First-principles data

* Ta2RhIrSn2 (Pm): DFT-r2SCAN electron density of states mass 0.71 m_e, effective density of conduction states at 300 K 1.5e+19 per cm³, distance to the next conduction band 0.00 eV, hole mass 0.95 m_e, hole density of states mass 1.8 m_e, effective density of valence states at 300 K 6.1e+19 per cm³
* Fr₅O₅Pa (C2/m, monoclinic): r²SCAN+rVV10 electron density of states mass 0.47 m_e, effective density of conduction states at 300 K 8.1e+18 per cm³, distance to the next conduction band 1.91 eV, hole mass 2.1 m_e, hole density of states mass 3.1 m_e, effective density of valence states at 300 K 1.4e+20 per cm³